Calculated properties

c-boron nitride, interstitial P | r²SCAN with HSE06 band edges (remark: a lower state may be missing; an unsure finite-size correction; the guest may have taken a host atom's site) | zero-phonon line for electron capture in charge state +3 3.47 eV | relaxation energy E_rel (electron capture, initial charge +3) 2.20 eV | mean energy of the phonons coupled to electron capture by a center of charge +3 33 meV | S (Huang–Rhys, lower bound) for e⁻ capture at q = +3 67.1 | classical barrier for electron capture by multiphonon emission at a center of charge +3 0.18 eV | full width at half maximum of the emission band at 300 K for electron capture at charge +3 0.84 eV
zinc-blende ZnSe (space group F-43m), interstitial Co | DD-RSH-CAM (remark: a lower state may be missing; this method missed its lab check on levels) | zero-phonon line for hole capture in charge state +1 1.66 eV | reorganisation energy λ for hole capture by a centre of charge +1 0.58 eV | free-to-bound emission peak (radiative hole capture, initial q = +1) 1.08 eV | emission FWHM at 300 K for hole capture in charge state +1 0.41 eV
hexagonal La2O3 (space group P-3m1), Sn on La's site | r²SCAN with HSE06 band edges (remark: this method missed its lab check on levels) | zero-phonon line for hole capture in charge state -1 2.66 eV | reorganisation energy λ for hole capture by a centre of charge -1 1.12 eV | avg. phonon energy (h⁺ capture at q = -1) 46 meV | lower bound to the Huang-Rhys S factor for hole capture at a centre in charge state -1 24.6 | classical barrier for nonradiative hole capture in charge state -1 0.53 eV | emission FWHM at 300 K for hole capture in charge state -1 0.63 eV
4H-silicon carbide (space group P6₃mc), Ta substituting for C, 2a site, CN = 4 (Si), d_avg = 1.89 Å | r²SCAN with HSE06 band edges | zero-phonon line for electron capture in charge state +2 1.78 eV | relaxation energy E_rel (electron capture, initial charge +2) 0.42 eV | mean energy of the phonons coupled to electron capture by a center of charge +2 57 meV | classical barrier for electron capture by multiphonon emission at a center of charge +2 1.10 eV | full width at half maximum of the emission band at 300 K for electron capture at charge +2 0.41 eV
tetragonal BaTiO3 (space group P4mm), interstitial P | r²SCAN with HSE06 band edges (remark: the perfect host is probably unstable at 0 K; a lower state may be missing) | zero-phonon line for electron capture in charge state +4 1.98 eV | relaxation energy E_rel (electron capture, initial charge +4) 2.03 eV
indium gallium zinc oxide (ZnInGaO₄) (space group R3m), Mg substituting for In | DD-RSH-CAM (remark: a charge may not be stable; this method missed its lab check on levels) | zero-phonon line for electron capture in charge state 0 2.79 eV | relaxation energy E_rel (electron capture, initial charge 0) 1.48 eV | mean energy of the phonons coupled to electron capture by a center of charge 0 41 meV | S (Huang–Rhys, lower bound) for e⁻ capture at q = 0 35.8 | classical barrier for electron capture by multiphonon emission at a center of charge 0 0.29 eV | Eem (radiative e⁻ capture, initial charge 0) 1.31 eV
CuAu-ordered Ga₀.₅Al₀.₅As (space group P4̄m2), Pt substituting for Al, chemically ordered alloy | DD-RSH-CAM | zero-phonon line for electron capture in charge state 0 1.18 eV | relaxation energy E_rel (electron capture, initial charge 0) 0.19 eV | mean energy of the phonons coupled to electron capture by a center of charge 0 25 meV | classical barrier for electron capture by multiphonon emission at a center of charge 0 1.31 eV | Eem (radiative e⁻ capture, initial charge 0) 0.99 eV | full width at half maximum of the emission band at 300 K for electron capture at charge 0 0.24 eV
zincblende gallium phosphide (space group F4̄3m), vanadium substituting for Ga | r²SCAN with HSE06 band edges (remark: this method missed its lab check on levels) | zero-phonon line for hole capture in charge state -1 1.70 eV | reorganisation energy λ for hole capture by a centre of charge -1 0.17 eV | avg. phonon energy (h⁺ capture at q = -1) 28 meV | lower bound to the Huang-Rhys S factor for hole capture at a centre in charge state -1 5.8 | classical barrier for nonradiative hole capture in charge state -1 3.58 eV | emission FWHM at 300 K for hole capture in charge state -1 0.23 eV
zinc-blende AlAs (space group F-43m), Li on Al's site | DFT-HSE06 | zero-phonon line for electron capture in charge state -1 1.39 eV | relaxation energy E_rel (electron capture, initial charge -1) 0.30 eV | mean energy of the phonons coupled to electron capture by a center of charge -1 37 meV | S (Huang–Rhys, lower bound) for e⁻ capture at q = -1 8.2 | classical barrier for electron capture by multiphonon emission at a center of charge -1 0.96 eV | Eem (radiative e⁻ capture, initial charge -1) 1.08 eV
YAG (YAG) (space group Ia3̄d), interstitial W | r²SCAN with HSE06 band edges (remark: a lower state may be missing; an unsure finite-size correction) | zero-phonon line for hole capture in charge state +3 3.26 eV | reorganisation energy λ for hole capture by a centre of charge +3 1.09 eV | avg. phonon energy (h⁺ capture at q = +3) 86 meV | classical barrier for nonradiative hole capture in charge state +3 1.08 eV | emission FWHM at 300 K for hole capture in charge state +3 0.75 eV
ceria (CeO₂) (space group Fm3̄m), Ti substituting for Ce | DD-RSH-CAM (remark: this method missed its lab check on levels) | zero-phonon line for electron capture in charge state +3 3.47 eV | relaxation energy E_rel (electron capture, initial charge +3) 1.29 eV | mean energy of the phonons coupled to electron capture by a center of charge +3 100 meV | S (Huang–Rhys, lower bound) for e⁻ capture at q = +3 12.9 | classical barrier for electron capture by multiphonon emission at a center of charge +3 0.93 eV | Eem (radiative e⁻ capture, initial charge +3) 2.18 eV
β-silicon nitride, interstitial Pt | DD-RSH-CAM (remark: a lower state may be missing; this method missed its lab check on levels) | zero-phonon line for electron capture in charge state +1 4.25 eV | relaxation energy E_rel (electron capture, initial charge +1) 1.39 eV | mean energy of the phonons coupled to electron capture by a center of charge +1 59 meV | classical barrier for electron capture by multiphonon emission at a center of charge +1 1.48 eV | Eem (radiative e⁻ capture, initial charge +1) 2.86 eV | full width at half maximum of the emission band at 300 K for electron capture at charge +1 0.75 eV
alpha-AlF3 (space group R-3c), interstitial O | DFT-HSE06 (remark: a lower state may be missing; this method missed its lab check on levels) | zero-phonon line for hole capture in charge state -1 6.24 eV | reorganisation energy λ for hole capture by a centre of charge -1 3.58 eV | avg. phonon energy (h⁺ capture at q = -1) 60 meV | lower bound to the Huang-Rhys S factor for hole capture at a centre in charge state -1 59.3 | classical barrier for nonradiative hole capture in charge state -1 0.49 eV | free-to-bound emission peak (radiative hole capture, initial q = -1) 2.65 eV
cubic scandium oxide (space group Ia3̄), interstitial Cr | DD-RSH-CAM (remark: a lower state may be missing; this method missed its lab check on levels) | zero-phonon line for hole capture in charge state +2 4.15 eV | reorganisation energy λ for hole capture by a centre of charge +2 1.84 eV | avg. phonon energy (h⁺ capture at q = +2) 66 meV | lower bound to the Huang-Rhys S factor for hole capture at a centre in charge state +2 28.1 | classical barrier for nonradiative hole capture in charge state +2 0.72 eV | free-to-bound emission peak (radiative hole capture, initial q = +2) 2.31 eV
low quartz (silica), P substituting for O | r²SCAN with HSE06 band edges (remark: this method missed its lab check on levels) | zero-phonon line for hole capture in charge state -1 4.97 eV | reorganisation energy λ for hole capture by a centre of charge -1 0.98 eV | avg. phonon energy (h⁺ capture at q = -1) 89 meV | lower bound to the Huang-Rhys S factor for hole capture at a centre in charge state -1 11.0 | classical barrier for nonradiative hole capture in charge state -1 4.09 eV | emission FWHM at 300 K for hole capture in charge state -1 0.72 eV
rhombohedral YOF (space group R-3m), interstitial Mo | r²SCAN with HSE06 band edges (remark: a lower state may be missing) | zero-phonon line for hole capture in charge state +1 4.01 eV | reorganisation energy λ for hole capture by a centre of charge +1 1.23 eV | avg. phonon energy (h⁺ capture at q = +1) 48 meV | lower bound to the Huang-Rhys S factor for hole capture at a centre in charge state +1 25.5 | classical barrier for nonradiative hole capture in charge state +1 1.56 eV | emission FWHM at 300 K for hole capture in charge state +1 0.67 eV